Simulation summary

We ran ωB97M-V//ωB97X-D3(BJ) on the gas-phase reaction HN(CH3)2 + Si(NH2)(OSiH3)3 → NH3 + Si(OSiH3)3(N(CH3)2) (second reactant: a molecular model of an amino group on oxide; surface modeled: silicon oxynitride) (remark: not checked against measurements) and found that its molar reaction enthalpy ΔrH at T = 298 K is -4.2 kJ mol⁻¹, its ΔGr at 1 bar and 100 °C is 5.7 kJ mol⁻¹, its ΔGr at 1 bar and 200 °C is 8.9 kJ mol⁻¹, its ΔGr at 1 bar and 300 °C is 12.2 kJ mol⁻¹ and its ΔGr at 1 bar and 400 °C is 15.5 kJ mol⁻¹.

When the gas-phase reaction SiFI3 → SiFI + I2 is calculated with rev-vdW-DF2//PBE0-D3(BJ) (remark: not checked against measurements), the enthalpy change for the reaction at 298 K is 250.4 kJ mol⁻¹.

When the gas-phase insertion SiH2Cl2 + SiH2 → SiH2ClSiH2Cl is calculated with PW6B95-D3(BJ)//ωB97X-D3(BJ), the molar reaction enthalpy ΔrH at T = 298 K is -223.3 kJ mol⁻¹.

When the gas-phase reaction RhO2 → RhO + O is calculated with r²SCAN-D4//PBE0-D3(BJ) (remark: not checked against measurements), the enthalpy change for the reaction at 298 K is 449.3 kJ mol⁻¹.

We ran r²SCAN-D4//ωB97X-D3(BJ) on the gas-phase ligand exchange SiH2I2 + SiH2Cl2 → SiH2ClI + SiH2ClI (remark: not checked against measurements) and found that its molar reaction enthalpy ΔrH at T = 298 K is 3.3 kJ mol⁻¹.

We ran CCSD(T)//PBE0-D3(BJ) on the gas-phase reaction WO2I2 → WOI2 + O (remark: not checked against measurements) and found that its enthalpy change for the reaction at 298 K is 675.4 kJ mol⁻¹.

When the gas-phase reaction Ru(chd)(CO)2 + Si(CH3)(OSiH3)3 → Ru(Si(OSiH3)3)(CH3)(chd)(CO)2 (second reactant: a molecular model of a methyl; surface modeled: a low-k organosilicate; chd: 1,3-cyclohexadiene) is calculated with PBE0-D3(BJ)//ωB97X-D3(BJ) (remark: not checked against measurements), the molar reaction enthalpy ΔrH at T = 298 K is -6.4 kJ mol⁻¹.

We ran rev-vdW-DF2//PBE0-D3(BJ) on the gas-phase reaction SiH2Br2 → SiHBr + HBr (remark: not checked against measurements) and found that its enthalpy change for the reaction at 298 K is 252.5 kJ mol⁻¹.